First-principles data

1. α-cristobalite SiO2(101) with 4.9 single silanols per nm², etch step (*O)3Si(NH2) + HF(g) + H2O(g) → (*O)3SiF + H2O(g) + NH3(g) (HF replacing NH2, with H2O as the proton's relay), 1.63 nm² cell: transition-state theory on RPBE//r²SCAN+rVV10 (remark: r2SCAN+rVV10 missed its lab check on barriers; a higher saddle may lie on the way; a proton is already shared or passed in the adsorbed state; other bonds change too) decadic logarithm of the barrier-crossing rate constant in s⁻¹ from the adsorbed state at 25 °C -4.0, decadic logarithm of the barrier-crossing rate constant in s⁻¹ from the adsorbed state at 600 °C 6.6